DFT results

According to rev-vdW-DF2, AlHF adsorbed on W(110) has a minimum bond length from adsorbed-species aluminum to surface tungsten of 2.60 angstrom, a minimum bond length from adsorbed-species hydrogen to surface tungsten of 1.82 angstrom, an adsorbate Al–F bond length of 1.66 angstrom and an adsorbate Al–H bond length of 1.80 angstrom.
At the PBEsol on rescaled r²SCAN geometries level, a freestanding (110) thin film (t = 0.75 nm) of CoSi2 (cobalt disilicide) (Fm-3m) (4 layers of atoms, upper face decorated with ordered oxygen adatoms (5 nm⁻²), J ∥ [1-10], T = 300 K) (remark: not checked against measurements) shows a ballistic conductance divided by width (G_b/W) of 5.97 G₀/nm, a ballistic conductance per unit area of 0.616 ×10¹⁵ S/m², a ballistic conductance per unit area relative to bulk of 0.766, a CRTA conductivity divided by the bulk value at identical τ of 0.527 and a ballistic conductance normalized to the clean-film value in the same crystallographic direction of 0.818.
According to TASK, a three-coordinated Si dangling-bond site (all three neighbours Si) near the interface of ZrO2/SiO2 on a Si(001) substrate (d = 0.6 Å into Si, interface 1: upper Si(001)/SiO2) (remark: one site in one model; shallow levels aren't counted) has a q(E_F = E_VBM), Si of 0.00 e and a defect charge state with the Fermi level at the Si conduction band edge of -1 e.
At the harmonic transition-state theory on RPBE//rev-vdW-DF2 level, the reaction SiCl2OC(CH3)(CHC(CH3)(O))* → SiClOC(CH3)(CHC(CH3)(O))* + Cl* on Ni/Si-terminated NiSi(010) (axes b < a < c) shows a log10 of the forward rate constant in s⁻¹ at 200 °C of 7.3, a log10 of the forward rate constant in s⁻¹ at 300 °C of 8.2, a log10 of the forward rate constant in s⁻¹ at 400 °C of 8.8 and a common logarithm of the rate constant of the back reaction in s⁻¹ per site, at 300 °C and unit coverages of 5.2.